Computed values

| Formula | Space group | Method | ΔE_f [eV/atom] | observed |
|---|---|---|---|---|
| ScRhGa3 | Pm-3m | DFT-r2SCAN | -0.73 | - |
| cubic spinel cobalt ferrite | - | DFT-r2SCAN | -1.52 | formation enthalpy = -1088.7 kJ/mol (cubic, 298 K) |
| CaBeTe2 | I-42d | DFT-r2SCAN | -1.00 | - |
| ScMg2Sn | P4/mmm | DFT-r2SCAN | -0.40 | - |
| MgZn7Te8 | F-43m | r²SCAN+rVV10 | -0.58 | - |
| BaCa2Si3O9 | P-1 | DFT-r2SCAN | -3.27 | - |
| Y4InSe3 | I4/mmm | DFT-r2SCAN | -1.68 | - |
| Pt2ZnGa2 | P-3m1 | r²SCAN+rVV10 | -0.62 | - |
| SrLa4Zn5 | P4/mmm | r²SCAN+rVV10 | -0.29 | - |
| LiGaSi | F-43m | HSEsol | -0.23 | - |
| PtAu2Sn4 | C2/m | r²SCAN+rVV10 | -0.27 | - |
| Cd2ZnTe2Se | Cm | DFT-r2SCAN | -0.63 | - |
| CdZn4Te4S | I-4 | r²SCAN+rVV10 | -0.58 | - |
| Sc6N5 | C2/m | DFT-r2SCAN | -2.00 | - |
| In2GeS4 | C2/m | DFT-r2SCAN | -0.55 | - |
| Hg2Sn2Sb3As | C2 | r²SCAN+rVV10 | 0.03 | - |